DFT results

crystal & system & theory & remark & result \\
\hline
CH$_{2}$NH* dissociation to CH$_{2}$N* + H* at the (111) surface of molybdenum & - & RPBE//rev-vdW-DF2 & - & reaction barrier measured from the adsorbed reactant 1.12 eV; transition-state energy relative to the gas-phase reactant -0.48 eV \\
CHOH* dissociation to COH* + H* at the (0001) surface of ruthenium & - & r2SCAN+rVV10//rev-vdW-DF2 & the same calculation in rev-vdW-DF2 missed its lab check; the saddle is mainly another motion than the bond's breaking & reaction barrier measured from the adsorbed reactant 0.14 eV \\
the reaction CN* → C* + N* on Rh(111) precovered with 5.0 CH3C per nm² & 1.01 nm² cell & optB88-vdW//rev-vdW-DF2 & the same calculation in rev-vdW-DF2 missed its lab check on clean surfaces' barriers; the barrier may be too low, as DFT didn't follow the whole path & reaction barrier measured from the adsorbed reactant 2.11 eV; reverse activation barrier from the separately adsorbed products 1.93 eV; ΔE$_{TS}$ relative to the clean surface (gas-phase reference for both) 0.37 eV \\
CH$_{3}$Cl(ads) → CH$_{3}$(ads) + Cl(ads) on Si-terminated tetragonal MoSi$_{2}$(112) & - & RPBE//rev-vdW-DF2 & - & reaction barrier measured from the adsorbed reactant 0.77 eV; transition-state energy relative to the gas-phase reactant 0.83 eV \\
SiHCH$_{3}$* → CH$_{3}$* + SiH* on the Si-terminated ZrSi$_{2}$(021) surface (c < a < b) & - & rev-vdW-DF2 & this method missed its lab check & reaction barrier measured from the adsorbed reactant 1.47 eV \\
decomposition of the OH adsorbate to H and O adatoms on iridium (111) & - & rev-vdW-DF2 & this method missed its lab check & reaction barrier measured from the adsorbed reactant 0.92 eV \\
N(CH$_{3}$)$_{2}$* dissociation to CH$_{3}$NCH$_{2}$* + H* on the NiSi(111) surface exposing both Ni and Si & - & RPBE//rev-vdW-DF2 & - & reaction barrier measured from the adsorbed reactant 1.03 eV \\